Calculated properties

Compound & Symmetry & System & Method & Remark & Magnetic moment per atom [μB per atom] \\
\hline
monoclinic RhCa2F8 & C2/m, No. 12 & - & HSE12s & - & 0.1 \\
tetragonal GaZn2Co2(100) slab & P4/mbm, No. 127 & thickness t = 5.9 Å & HISS & - & 0.7 \\
monoclinic Ni2Co3Fe2(100) slab & C2/m, No. 12 & thickness t = 7.7 Å & TM & - & 1.8 \\
TiVO4 & I41md & - & LDA & - & 0.2 \\
tetragonal VYGe(100) slab & P4/nmm, No. 129 & thickness t = 3.9 Å & r²SCAN & doubtful & 0.4 \\
hexagonal Co3Y2Ge(10-10) slab & P63/mmc, No. 194 & thickness t = 4.5 Å & HSE06 & - & 0.8 \\
tetragonal NiK2Cl5 & I4mm, No. 107 & - & r²SCAN & - & 0.1 \\
tetragonal Al4Mn5Ta & P4/mmm, No. 123 & - & HSE06 & - & 1.5 \\
Pt4Ni5 & I4/mmm & (100) surface, 11.7 Å film & HSE06 & doubtful: the cells may be in different spin or electronic states, so their differences needn't come from the stated change & 0.8 \\
rhombohedral NdOF & R-3m & (0001) surface, 13.0 Å film & HISS & - & 1.0 \\
TiLiSi2O6 pyroxene(001) slab & - & thickness t = 9.9 Å & PBEsol+U & - & 0.0 \\
TiMn2Sb & Fm-3m & (110) surface, 4.2 Å film & r²SCAN & doubtful & 1.3 \\